Simulation summary

Q: What does PBEsol give for the band of the Hf-O stretch of OH bonded to Hf (mixed with the antisymmetric Hf-O stretch of O bonded to two Hf; one mode per cell) at the reacting site after the step Hf-O-H* + HfCl4 → Hf-O-HfCl3* + HCl (earlier: HfCl4 binds at O-H and loses Cl as HCl, then H2O replaces the grafted group's Cl with OH, releasing HCl (three times)) on α-cristobalite SiO2(101) with 4.9 single silanols per nm² (1.6 nm² cell) (remark: such values missed their lab check in r2SCAN+rVV10; the product may have lower forms; less sure, as it couples to atoms that were held)?
A: The vibrational frequency in the harmonic approximation is 634 cm⁻¹.

Task: estimate the PBEsol result for the band of the scissor of NH2 bonded to Si (3 modes per cell) at the reacting site after the step N-H* + HfBr4 → N-HfBr3* + HBr on β-phase Si$_{3}$N$_{4}$ (0001) surface with areal densities of 6.0 NH$_{2}$/nm² and 6.0 NH/nm² (simulation cell of 1.5 nm²) (remark: such values missed their lab check in r2SCAN+rVV10; the product may have lower forms).
Answer: ω$_{harm}$ (intensity-weighted mean) 1494 cm⁻¹

Task: estimate the rev-vdW-DF2 result for the band of the O-H stretch of OH bonded to two Hf (one mode per cell) at the reacting site after the step O-H* + O-MoO2Cl* → (O)2MoO2* + HCl (earlier: MoO2Cl2 binds at O-H and loses Cl as HCl) on OH-covered monoclinic HfO$_{2}$($\bar{1}$11) (2.3 terminal OH nm⁻², 2.3 bridging OH nm⁻²) (simulation cell of 1.3 nm²) (remark: such values missed their lab check in r2SCAN+rVV10; other bonds also changed, which the equation doesn't show; the product may have lower forms).
Answer: vibrational frequency in the harmonic approximation 3708 cm⁻¹

Q: What does rev-vdW-DF2 give for the band of the bend of SiH bonded to Ge and two Si (2 modes per cell) at the reacting site after the step Ge2H6(g) → Ge2H5* + H* (at the two atoms of one dimer (bare Si and bare Ge)) on clean Si(001)-2×1 (2.4 nm² cell) (remark: the product may have lower forms)?
A: The ω$_{harm}$ (intensity-weighted mean) is 592 cm⁻¹.